Our DFT code (PBEsol) gives MoSe2: monolayer MoSe2 with 3 O and 1 H added, and 1 Se removed, structure 7f1f72 an energy from the start of -3.67 eV. r2SCAN predicts that platinum telluride (Pt₃Te₂) [R32] has a formation energy of -0.26 eV per atom. VASP (PBEsol) predicts that BP with 10^20.4 beryllium dopant atoms per cubic centimetre, synthesized at 725 °C with the anion share set to 0.3 has a log10 of the holes per cm³ of 20.35, an acceptor level of 0.0710 eV, a log10 of the compensating charge per cm³ of 18.98 and a supersaturation of 0.628 eV. VASP (PBEsol with hybrid band edges) predicts that GaSb, doped with 10^19.8 cm⁻³ Zn, grown at 700 °C with anion share 1 and 10^−1 bar of hydrogen, annealed at 400 °C has a log10 of the holes per cm³ of 19.80, a log10 of the solubility per cm³ of 20.52 and a supersaturation of -0.409 eV.